Computed values

## BaSr2W2O9 (space group R3m)
SOGGA11 results
remark: doubtful: it includes the strain energy of another functional's geometry
ΔE_mix vs. R-3m Ba3W2O9 and R-3m Sr3W2O9: -3.303 meV atom⁻¹